We ran HSE06-D3(BJ)//r2SCAN+rVV10 on the reaction N-H* + Ru(C6H6)(chd) → N-Ru(chd)(C6H6·H)* (Ru(C6H6)(chd) = (benzene)(1,3-cyclohexadiene)ruthenium) on amorphous Si$_3$N$_4$ with surface densities of 4.3 NH$_2$ and 4.3 NH per nm² (1.16 nm² supercell) (remark: r2SCAN+rVV10 missed its lab check on barriers; a lower path may exist; its edge-sharing tetrahedra may be unusually reactive; one patch of a glass that a learned potential made; the slab has a lower form) and found that its activation barrier (from the adsorbed state) is 2.00 eV and its transition-state energy (relative to the separated reactants) is 0.97 eV.

We ran rev-vdW-DF2//r2SCAN+rVV10 on the reaction Ru(chd)(CO)3 → Ru(chd)(CO)2* + CO (Ru(chd)(CO)3 = tricarbonyl(1,3-cyclohexadiene)ruthenium) on amorphous SiO2 with 4.1 OH per nm² (1.45 nm² cell) (remark: r2SCAN+rVV10 missed its lab check on barriers; a lower path may exist; one patch of a glass that a learned potential made; the slab has a lower form) and found that its activation barrier (from the adsorbed state) is 1.80 eV and its transition-state energy (relative to the separated reactants) is 0.99 eV.

We ran r2SCAN+rVV10 on the reaction SiH3Cl(g) → SiH2Cl* + H* (dissociative adsorption) at the two atoms of one dimer (bare Si and bare Si) on otherwise Cl-covered Si(001)-2×1 (2.36 nm² cell) (remark: this method missed its lab check on barriers) and found that its activation barrier (from the adsorbed state) is 0.14 eV, its transition-state energy (relative to the separated reactants) is -0.52 eV and its reverse barrier is 1.95 eV.

We ran HSE06-D3(BJ)//r2SCAN+rVV10 on the reaction GeH2* → GeH* + H* (decomposition of an adsorbed fragment; the group's H moves to a surface Ge atom that is bonded to its site) bridging neighbouring atoms of two dimers in one row (Ge and Ge) on (001)-(2×1) surface of Si with a Ge surface layer one atom thick, clean away from the reaction site (2.36 nm² surface cell) (remark: r2SCAN+rVV10 missed its lab check on barriers; a lower path may exist; the reference surface relaxed to a lower form) and found that its activation barrier is 1.17 eV and its reverse barrier is 1.14 eV.